Computed values

KBaAgGeTe4 [I222]
functional: hybrid DFT (HSE06)
calculated bandgap: 0.7 eV

Ti3Pt4Sb4 [I-42m]
functional: hybrid DFT (HSE06)
calculated bandgap: 1.4 eV

Ba4Pb3TiO12 [Im-3m]
functional: hybrid DFT (HSE06)
calculated bandgap: 1.6 eV

Zn23Be2S24 [P1]
functional: DD-r²SCANH with spin-orbit coupling
calculated bandgap: 3.3 eV

Ta2WMo2O14 [C2/m]
functional: DD-r²SCANH with spin-orbit coupling
calculated bandgap: 3.9 eV

Zn2Al3Sb3Te2 [Cmc21]
functional: DD-r²SCANH with spin-orbit coupling
calculated bandgap: 1.9 eV

BaSmAlO4 [P212121]
functional: hybrid DFT (HSE06)
remark: 4f levels left out
calculated bandgap: 5.8 eV

Mo2Os3Si [P63/mmc]
functional: DFT-LDA
calculated bandgap: 0.0 eV

Cu2Zn3SiS6 [Cm]
functional: hybrid DFT (HSE06)
calculated bandgap: 2.6 eV

RbAg2I3 [Pnma]
functional: r²SCAN+rVV10
calculated bandgap: 2.6 eV

Sb3AsTe2 [P-3m1]
functional: r²SCAN+D4
calculated bandgap: 0.0 eV

LiMg2InTe4 [Pmn21]
functional: hybrid DFT (HSE06)
calculated bandgap: 2.6 eV

Zr6RhGa2 [P-62m]
functional: DFT (r2SCAN)
calculated bandgap: 0.0 eV

MgCdZn2S4 [I-4]
functional: hybrid DFT (HSE06)
calculated bandgap: 3.3 eV

NiGe2O6 [P42/mnm]
functional: hybrid DFT (HSE06)
calculated bandgap: 1.7 eV

AcNbO4 [P21/c]
functional: hybrid DFT (HSE06)
calculated bandgap: 5.7 eV

La7NdBi7IO32 [P1]
functional: DFT (r2SCAN)
remark: 4f levels left out
calculated bandgap: 0.6 eV

V3Ni9Cu2 [Cmmm]
functional: hybrid DFT (HSE06)
calculated bandgap: 0.0 eV

NaLa2Th2B [P-3m1]
functional: DFT (r2SCAN)
calculated bandgap: 0.0 eV

wurtzite-stannite Cu2ZnGeS4
functional: DD-r²SCANH with spin-orbit coupling
calculated bandgap: 1.8 eV
lab value: band gap 2.0 eV (orthorhombic)

AcO [P3m1]
functional: r²SCAN+rVV10
calculated bandgap: 0.0 eV

CdAlBS4 [I-4]
functional: GW (G0W0@r²SCAN)
calculated bandgap: 4.5 eV

MnPd14PtS16 [C2]
functional: DFT (r2SCAN)
calculated bandgap: 0.0 eV

Ag2ZnCl4 [Pnma]
functional: hybrid DFT (HSE06)
calculated bandgap: 3.5 eV

Ba7Ca8Ni(O2)16 [P1]
functional: PBE0
calculated bandgap: 4.5 eV

Cu3TaTe4 [P-43m]
functional: hybrid DFT (HSE06)
calculated bandgap: 1.9 eV

(NH4)2Cd(NH3)2(C2O4)Cl2 [P-1]
functional: hybrid DFT (HSE06)
calculated bandgap: 5.0 eV

Cu3Sn [P63/mmc]
functional: DFT (r2SCAN)
calculated bandgap: 0.0 eV
lab value: Cu3Sn (phase not stated): band gap 0 eV (a metal, no gap)

Ag2Ti4O9 [P-1]
functional: DFT (PBEsol)
calculated bandgap: 1.6 eV

Mg2CdZnSe4 [I-42m]
functional: hybrid DFT (HSE06)
calculated bandgap: 2.7 eV

YIrW3Se12 [P312]
functional: HSE06+D3
calculated bandgap: 1.4 eV

PdAl [P213]
functional: DFT (r2SCAN)
calculated bandgap: 0.0 eV